{"formula": "bare Ir(111)", "case": "surface Ir atom (bonded to 9 Ir, and to B of the adsorbate; 0.1 Å above the adsorbate-free surface's top heavy atom) beside reacted BMe3 (split into C2H6B (on Ir) and CH3 (on Ir)), coverage 0.98 per nm²", "xc": "r²SCAN+rVV10", "remark": "other products may be lower", "smallest bond length d(Ir–Ir) [angstrom]": 2.70, "largest bonded Ir–Ir distance [angstrom]": 2.76, "distance from surface Ir to the bonded B atom of the adsorbate [angstrom]": 2.17}
{"formula": "gaseous Ga(allyl)2⁺", "case": "cation of: bis(allyl)gallium", "xc": "ωB97M-V//ωB97X-D3(BJ)", "multiplicity of the most stable spin state": 1}
{"formula": "alpha-quartz SiO2", "sg": "P3221", "case": "interstitial F, charge 0, spin 1/2, about C1 symmetry, nucleus: O with 2 Si at 1.60 to 1.62 Å, 2.57 Å from the atom with the most spin", "xc": "DD-PBE0 on HSE06 geometries", "Fermi contact hyperfine coupling a_iso of ¹⁷O [MHz]": -12.1, "¹⁷O anisotropic hfi parameter (A∥ − a)/2 [MHz]": -4.93, "nuclear quadrupole coupling constant of ¹⁷O [MHz]": -5.51, "site spin magnetisation (Voronoi-cell integration) [electrons]": 0.024}
{"formula": "theta-CuAl2", "sg": "I4/mcm", "case": "Si on Cu's site", "xc": "PBEsol", "remark": "not checked against measurements", "formation energy change ΔE_form for a -1.5% hydrostatic change in cell volume [meV]": 44, "formation energy change ΔE_form for a +1.5% hydrostatic change in cell volume [meV]": -42, "formation energy relative to the unstrained crystal at -2% biaxial strain in the (001) plane [meV]": 76, "formation energy relative to the unstrained crystal at +2% biaxial strain in the (001) plane [meV]": -9, "ΔEf at -1% strain under uniaxial stress along [100] [meV]": 8, "ΔEf at +1% strain under uniaxial stress along [100] [meV]": 2}